[DFT-PBEsol] rhombohedral AgAu2Mg4Rh (R-3m, #166), neutral Vac_Au, 32-atom cell, from the pure elements: formation energy = 1.7 eV
[BEEF-vdW] Ni5Zn4In (P4/mmm), neutral In-on-Ni antisite (site 3 of 3), 40-atom cell, from the pure elements (remark: doubtful: it includes the strain energy of another functional's geometry): formation energy = 2.3 eV